Simulation summary

LAK on r2SCAN geometries gives an O atom (neighbours Ga at 1.84 Å (which has 4 O), In at 2.12 Å (5 O), In at 2.13 Å (6 O), In at 2.47 Å (6 O); 2.4 Å from the defect) at an O vacancy holding one H (charge +1; as H on metal; the missing O was bonded to 3 In; nearest metals In at 2.0 Å, In at 2.1 Å, In at 2.3 Å, Zn at 2.8 Å and Ga at 3.3 Å) in amorphous multicomponent oxide with In, Ga and Zn cations in a mole ratio of 3:1:1 (remark: such values missed their lab check; a learned potential made the glass; includes a lasting rearrangement of the glass; the sign means little, as η is near 1) an oxygen-17 quadrupolar coupling C_Q of -1.96 MHz and an EFG tensor asymmetry of 0.95.
DFT (r2SCAN) predicts that an O atom (bonded to 3 In and 1 Zn; 3.46 Å from the defect) at interstitial H (charge -1; as a hydroxyl; nearest metals In at 2.6 Å, In at 2.8 Å, In at 2.8 Å, In at 2.8 Å and In at 2.8 Å) in amorphous InZnO_x (In/Zn = 5/1) (remark: such values missed their lab check; a learned potential made the glass; it may ionize in a larger cell; metals trap two of the electrons, and in HSE06 such forms are almost never as stable as charge +1; includes a lasting rearrangement of the glass) has an oxygen-17 quadrupolar coupling C_Q of 3.47 MHz and an EFG tensor asymmetry of 0.41.
HSE06 on r2SCAN geometries gives an O atom (bonded to 2 Ga and 1 Zn; 1.67 Å from the defect) at interstitial H (charge +1; as a hydroxyl; nearest metals Ga at 2.5 Å, Ga at 2.6 Å, Ga at 2.6 Å, Zn at 2.7 Å and In at 2.8 Å) in amorphous multicomponent oxide with In, Ga and Zn cations in a mole ratio of 2:3:1 (remark: such values missed their lab check; a learned potential made the glass; the sign means little, as η is near 1) an oxygen-17 quadrupolar coupling C_Q of -4.61 MHz.
DFT (r2SCAN) predicts that an O atom (bonded to 4 In; 3.87 Å from the defect) at an O vacancy holding one H (charge -1; as H on metal; the missing O was bonded to 3 In and 1 Zn; nearest metals In at 2.0 Å, Zn at 2.4 Å, In at 2.4 Å, In at 2.5 Å and Zn at 2.9 Å) in amorphous In-Ga-Zn oxide (In:Ga:Zn = 2:1:3) (remark: such values missed their lab check; a learned potential made the glass; metals trap two of the electrons, and in HSE06 such forms are almost never as stable as charge +1; includes a lasting rearrangement of the glass) has an oxygen-17 quadrupolar coupling C_Q of -2.08 MHz and an EFG tensor asymmetry of 0.48.
HSE06 on r2SCAN geometries gives an O atom (bonded to 3 Zn; 2.74 Å from the defect) at an O vacancy with two H 4.3 Å away (charge 0; as two H on metals; the missing O was bonded to 4 In; the metals nearest to the vacant site are In at 2.2 Å, In at 2.7 Å, In at 2.7 Å, In at 2.9 Å and Zn at 3.0 Å) in amorphous In-Zn oxide (In:Zn = 1:2) (remark: such values missed their lab check; a learned potential made the glass; includes a lasting rearrangement of the glass) an oxygen-17 quadrupolar coupling C_Q of 4.60 MHz.
HSE06 on r2SCAN geometries predicts that an O atom (bonded to 1 In and 2 Ga at 1.84 to 2.07 Å) in amorphous multicomponent oxide with In, Ga and Zn cations in a mole ratio of 3:2:1 (defect-free, quenched sample 8) (remark: such values missed their lab check; a learned potential made the glass) has an oxygen-17 quadrupolar coupling C_Q of 5.12 MHz.
DFT (r2SCAN) predicts that an O atom (bonded to 2 In and 1 Ga; 2.69 Å from the defect) at an O vacancy holding one H (charge -1; as H on metal; the missing O was bonded to 1 In and 2 Ga; nearest metals In at 1.7 Å, Ga at 1.9 Å, Ga at 1.9 Å, Ga at 3.2 Å and Ga at 3.6 Å) in amorphous In-Ga-Zn oxide (In:Ga:Zn = 1:4:1) (remark: such values missed their lab check; a learned potential made the glass; metals trap two of the electrons, and in HSE06 such forms are almost never as stable as charge +1) has an oxygen-17 quadrupolar coupling C_Q of 5.54 MHz and an EFG tensor asymmetry of 0.25.
HSE06 on r2SCAN geometries predicts that an O atom (bonded to 2 Ga and 1 Zn; to 2 Ga and 2 Zn without the defect; 2.92 Å from the defect) at an O vacancy holding one H (charge +1; as H on metal; the missing O was bonded to 2 Ga and 1 Zn; nearest metals Ga at 1.7 Å, Zn at 2.0 Å, Ga at 2.9 Å, Zn at 3.1 Å and Ga at 3.4 Å) in amorphous GaZnO_x (Ga/Zn = 1/5) (remark: such values missed their lab check; a learned potential made the glass; the sign means little, as η is near 1) has an oxygen-17 quadrupolar coupling C_Q of 4.43 MHz.
DFT (r2SCAN) predicts that an O atom (bonded to 4 In; 3.63 Å from the defect) at interstitial H (charge +1; as a hydroxyl; nearest metals Zn at 2.4 Å, In at 2.6 Å, Zn at 2.8 Å, In at 2.9 Å and In at 2.9 Å) in amorphous In-Zn oxide (In:Zn = 2:1) (remark: such values missed their lab check; a learned potential made the glass) has an oxygen-17 quadrupolar coupling C_Q of -2.70 MHz and an EFG tensor asymmetry of 0.79.
DFT (r2SCAN) predicts that an O atom (bonded to 3 In at 2.03 to 2.16 Å) in amorphous In2O3 (defect-free, quenched sample 5) (remark: such values missed their lab check; a learned potential made the glass) has an oxygen-17 quadrupolar coupling C_Q of 4.37 MHz and an EFG tensor asymmetry of 0.81.
DFT (r2SCAN) gives an O atom (bonded to 1 Ga and 2 Zn at 1.83 to 1.96 Å) in amorphous GaZnO_x (Ga/Zn = 1/1) (defect-free, quenched sample 5) (remark: such values missed their lab check; a learned potential made the glass; the sign means little, as η is near 1) an oxygen-17 quadrupolar coupling C_Q of -4.94 MHz and an EFG tensor asymmetry of 0.97.
DFT (r2SCAN) predicts that an O atom (bonded to 1 In and 2 Ga; 3.83 Å from the defect) at interstitial H (charge -1; as a hydroxyl; nearest metals Ga at 2.2 Å, Ga at 2.3 Å, Ga at 2.3 Å, Ga at 2.6 Å and Ga at 2.7 Å) in amorphous InGaO_x (In/Ga = 1/5) (remark: such values missed their lab check; a learned potential made the glass; metals trap two of the electrons, and in HSE06 such forms are almost never as stable as charge +1; includes a lasting rearrangement of the glass) has an oxygen-17 quadrupolar coupling C_Q of 5.63 MHz and an EFG tensor asymmetry of 0.67.